| formula | space group | system | theory | remark | net magnetic moment [μB per atom] |
|---|---|---|---|---|---|
| tetragonal Ag1 V1 | P4/nmm | in the TiAg lattice | DFT-LDA | doubtful: the cell isn't fully relaxed | 0.37 |